lone tungsten adatom on suspended monolayer 1H-WS2 with one oxygen dopant replacing an S atom of the upper face, saddle-point geometry for through-sheet diffusion by r²SCAN+rVV10 => height above the mid-plane of the sheet -0.52 Å, Bader partial charge of tungsten 1.22 e, local magnetic moment on the W atom from Hirshfeld partitioning 0.00 Bohr magnetons, net spin moment 0 Bohr magnetons, r_min(W–O) 2.03 Å, r_min(W–S) 2.27 Å
one Mg atom on free-standing monolayer h-BN with a single N vacancy, where it lands from below by r²SCAN+rVV10 (remark: this method missed its lab check) => height above the mid-plane of the sheet -2.61 Å
one Ni atom on free-standing monolayer 1H-NbS2 with one S vacancy in the upper face, at the transition state for passing through by rev-vdW-DF2 => height above the mid-plane of the sheet -0.32 Å, Bader partial charge of nickel 0.12 e, local magnetic moment on the Ni atom from Hirshfeld partitioning 0.00 Bohr magnetons, net spin moment 0 Bohr magnetons, r_min(Ni–S) 2.06 Å, r_min(Ni–Nb) 2.51 Å
one Cd atom on free-standing monolayer 1H-WSe2 with one W vacancy, where it lands from below by r²SCAN+rVV10 (remark: this method missed its lab check) => height above the mid-plane of the sheet 0.00 Å
Zn adatom on free-standing single-layer hexagonal BN with an SW defect, at the site where it settles coming from above by r²SCAN+rVV10 (remark: this method missed its lab check; the atom heals the defect) => height above the mid-plane of the sheet 3.24 Å
lone vanadium adatom on suspended monolayer 1H-MoS2 with one oxygen dopant replacing an S atom of the upper face, at the site where it settles coming from above by r²SCAN+rVV10 (remark: this method missed its lab check) => height above the mid-plane of the sheet 2.16 Å
one Li atom on a substrate-free 1H-MoS2 single layer with an isolated S vacancy in the upper atomic plane of S, at the site where it settles coming from above by r²SCAN+rVV10 (remark: this method missed its lab check) => height above the mid-plane of the sheet 2.42 Å
one Pb atom on free-standing monolayer h-BN with a single N vacancy, where it lands from above by r²SCAN+rVV10 (remark: this method missed its lab check) => height above the mid-plane of the sheet 2.14 Å
one In atom on free-standing monolayer 1H-TaS2 with one S vacancy in the upper face, at the transition state for passing through by rev-vdW-DF2 => height above the mid-plane of the sheet -1.12 Å, Bader partial charge of indium 0.87 e, local magnetic moment on the In atom from Hirshfeld partitioning 0.00 Bohr magnetons, net spin moment 0 Bohr magnetons, r_min(In–S) 2.36 Å, r_min(In–Ta) 2.89 Å
lone aluminum adatom on suspended monolayer 1H-MoSe2 with one oxygen dopant replacing an Se atom of the upper face, relaxed adsorption configuration, approached from below by r²SCAN+rVV10 (remark: this method missed its lab check) => height above the mid-plane of the sheet -3.45 Å
single Ca atom on freestanding 1H-MoS2 monolayer with two adjacent S vacancies in the top S layer, saddle-point geometry for through-sheet diffusion by r²SCAN+rVV10 => height above the mid-plane of the sheet 0.25 Å, Bader partial charge of calcium 1.25 e, local magnetic moment on the Ca atom from Hirshfeld partitioning 0.05 Bohr magnetons, net spin moment 0 Bohr magnetons, r_min(Ca–S) 2.57 Å, r_min(Ca–Mo) 2.68 Å
one Li atom on unsupported monolayer h-BN with one missing N atom, saddle-point geometry for through-sheet diffusion by r²SCAN+rVV10 => height above the mid-plane of the sheet -0.55 Å, Bader partial charge of lithium 0.85 e, local magnetic moment on the Li atom from Hirshfeld partitioning 0.10 Bohr magnetons, net spin moment 0 Bohr magnetons, r_min(Li–B) 1.80 Å, r_min(Li–N) 2.06 Å
one Ni atom on a substrate-free 1H-MoTe2 single layer with an isolated Te vacancy in the upper atomic plane of Te, saddle-point geometry for through-sheet diffusion by r²SCAN+rVV10 => height above the mid-plane of the sheet -0.10 Å, Bader partial charge of nickel -0.25 e, local magnetic moment on the Ni atom from Hirshfeld partitioning 0.00 Bohr magnetons, net spin moment 0 Bohr magnetons, r_min(Ni–Mo) 2.35 Å, r_min(Ni–Te) 2.61 Å
one Pd atom on free-standing monolayer 1H-MoSe2 with O in place of one Se of the upper face, where it lands from above by r²SCAN+rVV10 (remark: this method missed its lab check) => height above the mid-plane of the sheet 2.82 Å
one Cr atom on a substrate-free 1H-MoTe2 single layer with an isolated Te vacancy in the upper atomic plane of Te, saddle-point geometry for through-sheet diffusion by r²SCAN+rVV10 => height above the mid-plane of the sheet -1.53 Å, Bader partial charge of chromium 0.53 e, local magnetic moment on the Cr atom from Hirshfeld partitioning 3.37 Bohr magnetons, net spin moment 4 Bohr magnetons, r_min(Cr–Te) 2.46 Å, r_min(Cr–Mo) 2.60 Å
one Ti atom on a substrate-free GaSe single layer with an isolated Se vacancy in the uppermost Se plane, at the global minimum of the potential energy surface by r²SCAN+rVV10 (remark: a lower state that displaces an atom of the sheet isn't counted) => height above the mid-plane of the sheet 0.08 Å, Bader partial charge of titanium 1.18 e, local magnetic moment on the Ti atom from Hirshfeld partitioning 0.00 Bohr magnetons, net spin moment 0 Bohr magnetons, r_min(Ti–Ga) 2.49 Å, r_min(Ti–Se) 2.73 Å
In single atom + V_S(top) in free-standing 1T-HfS2 monolayer, saddle-point geometry for through-sheet diffusion by r²SCAN+rVV10 => height above the mid-plane of the sheet -1.37 Å, Bader partial charge of indium 0.39 e, r_min(In–S) 2.41 Å, r_min(In–Hf) 2.72 Å, sheet deformation energy 4.01 eV
single In atom on freestanding monolayer 1H-WSe2 with a V_W defect, relaxed adsorption configuration, approached from below by r²SCAN+rVV10 (remark: this method missed its lab check) => height above the mid-plane of the sheet -3.66 Å
one Hf atom on free-standing monolayer 1T-PtSe2 with one Pt vacancy, where it lands from below by r²SCAN+rVV10 (remark: this method missed its lab check; the atom pulls one of the sheet's from its place) => height above the mid-plane of the sheet 0.52 Å
Rh single atom + V_Se(top) in free-standing 1T-HfSe2 monolayer, at the site where it settles coming from above by r²SCAN+rVV10 (remark: this method missed its lab check) => height above the mid-plane of the sheet 1.54 Å
one Al atom on free-standing monolayer 1T-PtS2 with one S vacancy in the upper face, at the transition state for passing through by r²SCAN+rVV10 => height above the mid-plane of the sheet -1.00 Å, Bader partial charge of aluminum 2.31 e, r_min(Al–S) 2.20 Å, r_min(Al–Pt) 2.40 Å, sheet deformation energy 2.11 eV
lone molybdenum adatom on suspended monolayer 1H-WS2 with one oxygen dopant replacing an S atom of the upper face, at the site where it settles coming from above by r²SCAN+rVV10 (remark: this method missed its lab check) => height above the mid-plane of the sheet 2.38 Å
one Al atom on free-standing single-layer trigonal-prismatic (1H) MoS2 with one top-face S vacancy, at 6% biaxial tensile strain, saddle-point geometry for through-sheet diffusion by r²SCAN+rVV10 => height above the mid-plane of the sheet 0.00 Å, Bader partial charge of aluminum 2.33 e, local magnetic moment on the Al atom from Hirshfeld partitioning 0.05 Bohr magnetons, net spin moment 3 Bohr magnetons, r_min(Al–S) 2.23 Å, r_min(Al–Mo) 2.32 Å
Pt single atom + V_S(top) in free-standing 1T-ZrS2 monolayer, saddle-point geometry for through-sheet diffusion by r²SCAN+rVV10 => height above the mid-plane of the sheet 0.11 Å, Bader partial charge of platinum -0.89 e, local magnetic moment on the Pt atom from Hirshfeld partitioning 0.00 Bohr magnetons, net spin moment 0 Bohr magnetons, r_min(Pt–Zr) 2.49 Å, sheet deformation energy 1.28 eV
one Bi atom on free-standing monolayer 1H-MoS2 with O in place of one S of the upper face, where it lands from above by r²SCAN+rVV10 (remark: this method missed its lab check) => height above the mid-plane of the sheet 3.95 Å
single K atom on unsupported 1H-phase WSe2 monolayer with a W vacancy and three of the Se atoms bonded to it also missing, cut from the upper face, at the site where it settles coming from above by r²SCAN+rVV10 (remark: this method missed its lab check) => height above the mid-plane of the sheet 3.11 Å
single Mn atom on freestanding 1H-WSe2 monolayer with two adjacent Se vacancies in the top Se layer, saddle-point geometry for through-sheet diffusion by r²SCAN+rVV10 => height above the mid-plane of the sheet -1.96 Å, Bader partial charge of manganese 0.76 e, local magnetic moment on the Mn atom from Hirshfeld partitioning 3.42 Bohr magnetons, net spin moment 3 Bohr magnetons, r_min(Mn–Se) 2.28 Å, r_min(Mn–W) 2.31 Å
one Rh atom on free-standing monolayer 1T-HfS2 with one S vacancy in the upper face, where it lands from below by r²SCAN+rVV10 (remark: this method missed its lab check) => height above the mid-plane of the sheet -1.46 Å
one Rh atom on a substrate-free GaS single layer with an isolated S vacancy in the uppermost S plane, at the global minimum of the potential energy surface by r²SCAN+rVV10 => height above the mid-plane of the sheet 0.12 Å, Bader partial charge of rhodium -0.80 e, local magnetic moment on the Rh atom from Hirshfeld partitioning 0.30 Bohr magnetons, net spin moment 1 Bohr magnetons, r_min(Rh–Ga) 2.37 Å, r_min(Rh–S) 2.52 Å
one Ru atom on free-standing monolayer 1H-MoS2 with a vacancy of one Mo and three of its S neighbours (cut from the upper face), where it lands from above by r²SCAN+rVV10 (remark: this method missed its lab check) => height above the mid-plane of the sheet -0.03 Å
one Ir atom on free-standing monolayer 1H-MoS2 with two neighbouring S vacancies in the upper face, at the transition state for passing through by r²SCAN+rVV10 (remark: the highest hop lies on one face, not in the crossing) => height above the mid-plane of the sheet -2.93 Å, Bader partial charge of iridium 0.27 e, local magnetic moment on the Ir atom from Hirshfeld partitioning 1.26 Bohr magnetons, net spin moment 1 Bohr magnetons, r_min(Ir–S) 2.20 Å, r_min(Ir–Mo) 3.08 Å
one Ir atom on free-standing monolayer 1H-WSe2 with two neighbouring Se vacancies in the upper face, where it lands from above by r²SCAN+rVV10 (remark: this method missed its lab check) => height above the mid-plane of the sheet 1.37 Å